At the DFT (r2SCAN) level, Si on a Ni site at the Σ9 (221)[1-10] symmetric tilt grain boundary of CsCl-structured NiAl (Ni-site substitution, d = 2.8 Å from the GB plane, GB area per solute 0.74 nm²) (remark: not checked against measurements) shows a segregation energy from a substitutional site in bulk NiAl (negative if bound) of -1.08 eV.